Q: What does r2SCAN+rVV10 with HSE06 band edges give for a N atom occupying a Se lattice site in Ac2Cs2Se6Zr in C2/m (on the 4i (0.23, 0, 0.31) site)?
A: The emission linewidth at 300 K for electron capture by the 0 charge state is 0.50 eV.

Q: What does r2SCAN with HSE06 band edges give for a Nb atom occupying a Zr lattice site in O2Zr in P42/nmc?
A: The PL FWHM (300 K, hole capture, initial charge 0) is 0.64 eV.